Calculated properties

Formula & Case & Theory & Remark & Result \\
\hline
P-4m2 InGaAs2(112) [zincblende (110)] on Fd-3m Ge(110), fit 3 & - & DFT-HSE06 & not checked against measurements & valence band offset (InGaAs$_{2}$ relative to Ge) -0.42 eV; conduction band offset (InGaAs$_{2}$ relative to Ge) -0.55 eV \\
Al3In on amorphous SiO2 & - & DFT-r2SCAN & a learned potential made the glass & effective work function 4.027 eV; vacuum work function of the separated metal slab 4.072 eV; unrelaxed W$_{sep}$ 0.496 J m-2 \\
In$_{0.1875}$Ga$_{0.8125}$P/In$_{0.375}$Ga$_{0.625}$P heterojunction on a (110) GaAs substrate & - & HSE06 + spin-orbit coupling & - & conduction band offset (In$_{0.375}$Ga$_{0.625}$P relative to In$_{0.1875}$Ga$_{0.8125}$P) -0.035 eV; valence band offset (In$_{0.1875}$Ga$_{0.8125}$P relative to In$_{0.375}$Ga$_{0.625}$P) 0.059 eV; theoretical band gap of In$_{0.1875}$Ga$_{0.8125}$P 1.911 eV; theoretical band gap of In$_{0.375}$Ga$_{0.625}$P 1.935 eV \\
WB$_{2}$/AlGaN$_{2}$(000$\bar{1}$) metal-semiconductor junction & - & r2SCAN with HSE06 band edges & this method failed its lab check & φ$_{Bn}$ 0.74 eV; φ$_{Bp}$ 3.45 eV \\
MgCu2-type YNi$_{2}$(110)/inverse perovskite K$_{3}$AuO(110) & - & r2SCAN+rVV10 & - & shortest distance across the interface 2.04 Å; interfacial dipole energy 2.83 eV \\
P-3m1 PtSe2(0001) on I4/mmm Na3PaF8(112) & - & r2SCAN+rVV10 with HSE06 band edges & this method failed a lab check: a barrier's change between two metals on one substrate & φ$_{Bn}$ 0.61 eV; φ$_{Bp}$ 5.70 eV \\
β-Ga2O3/β-Al1.25In0.25Ga0.5O3 on β-Ga2O3(001) & - & a dielectric-dependent hybrid + spin-orbit coupling & - & conduction band offset (β-Al$_{1.25}$In$_{0.25}$Ga$_{0.5}$O$_{3}$ relative to β-Ga$_{2}$O$_{3}$) 0.651 eV; theoretical band gap of β-Ga$_{2}$O$_{3}$ 5.041 eV; theoretical band gap of β-Al$_{1.25}$In$_{0.25}$Ga$_{0.5}$O$_{3}$ 5.923 eV \\
orthorhombic Gd$_{3}$NbO$_{7}$(010)/HfO$_{2}$(010) (Pbca) & - & r2SCAN+rVV10 & - & work of separation 1.85 J m-2; shortest distance across the interface 1.99 Å; interfacial dipole energy 0.46 eV \\
VIr on GaSb(110) & - & r2SCAN with HSE06 band edges & this method failed its lab check & φ$_{Bn}$ 0.44 eV; φ$_{Bp}$ 0.10 eV \\
crystalline V3Ag on amorphous Al2O3 with 7 O/nm² between them & - & DFT-r2SCAN & a learned potential made the glass; this method failed its lab check & effective work function 4.022 eV \\
monoclinic HfSe$_{3}$(001)/cubic C(111) & - & r2SCAN+rVV10 & - & shortest distance across the interface 1.99 Å \\
In$_{0.9375}$Ga$_{0.0625}$As/GaAs$_{0.0625}$P$_{0.125}$Sb$_{0.8125}$ heterojunction on a (001) InP substrate & - & HSE06 + spin-orbit coupling & - & conduction band offset (GaAs$_{0.0625}$P$_{0.125}$Sb$_{0.8125}$ relative to In$_{0.9375}$Ga$_{0.0625}$As) 0.900 eV; valence band offset (In$_{0.9375}$Ga$_{0.0625}$As relative to GaAs$_{0.0625}$P$_{0.125}$Sb$_{0.8125}$) -0.513 eV; theoretical band gap of In$_{0.9375}$Ga$_{0.0625}$As 0.346 eV; theoretical band gap of GaAs$_{0.0625}$P$_{0.125}$Sb$_{0.8125}$ 0.733 eV \\
CaHf0.5Ti0.5O3/SrGeO3 on SrTiO3(001) & - & a dielectric-dependent hybrid + spin-orbit coupling & this method failed a lab check: barrier for electrons & conduction band offset (SrGeO$_{3}$ relative to CaHf$_{0.5}$Ti$_{0.5}$O$_{3}$) -2.505 eV \\
Re(0001) on top of CaO(110) & - & r2SCAN+rVV10 with HSE06 band edges & - & φ$_{Bn}$ 1.78 eV \\
TiCu$_{2}$Al/InAlAs$_{2}$(001) metal-semiconductor junction & - & DFT-r2SCAN & - & specific interface energy γ$_{i}$ 0.80 J m-2 \\
TiGe$_{2}$/GaP(100) metal-semiconductor junction & - & r2SCAN with HSE06 band edges & this method failed a lab check: a barrier's change between two contacts on one III–V crystal; this method failed a lab check: a barrier's change between two nitrides or other such compounds on Si or Ge & φ$_{Bn}$ 1.14 eV; φ$_{Bp}$ 1.10 eV \\
face-centered cubic Au(100)/tetragonal HfH$_{2}$(101) & - & r2SCAN+rVV10 & - & work of separation 2.85 J m-2; shortest distance across the interface 2.40 Å; contact potential across the interface 1.35 eV \\
hexagonal MgTe(10$\bar{1}$0)/orthorhombic SnS(100) & - & r2SCAN+rVV10 with HSE06 band edges & - & valence band offset (MgTe relative to SnS) -0.41 eV; conduction band offset (MgTe relative to SnS) 1.47 eV \\
P6/mmm NbAu2(10-10) on Pnma SnSe(100) & - & r2SCAN+rVV10 with HSE06 band edges & this method failed a lab check: a barrier's change between two metals on one substrate & φ$_{Bn}$ -0.17 eV; φ$_{Bp}$ 1.15 eV \\
AgZn/InGaP$_{2}$(001) metal-semiconductor junction & - & r2SCAN with HSE06 band edges & this method failed its lab check & φ$_{Bn}$ 1.02 eV; φ$_{Bp}$ 0.71 eV \\
crystalline CuTa/a-HfO$_{2}$, with 2 O/nm² at the interface & - & r2SCAN with HSE06 band edges & a learned potential made the glass; doubtful & φ$_{Bp}$ 3.975 eV \\
D019 Ti$_{3}$Al(0001)/trigonal SiTe$_{2}$(0001) & - & r2SCAN+rVV10 & - & work of separation 2.68 J m-2; shortest distance across the interface 2.56 Å; contact potential across the interface -0.72 eV \\
Rh$_{2}$Si/Si(111) metal-semiconductor junction, with segregated S & - & r2SCAN with HSE06 band edges & this method failed its lab check & φ$_{Bn}$ 0.47 eV; φ$_{Bp}$ 0.65 eV \\
C substituting for N at the ZrB$_{2}$(0001)/GaN(0001) interface & 2D concentration of 0.71×10¹⁴ atoms per cm² & DFT-r2SCAN & the reference site may not be converged; an idealized interface; this method failed its lab check on Si and Ge & segregation energy E$_{seg}$ from the GaN interior -0.69 eV \\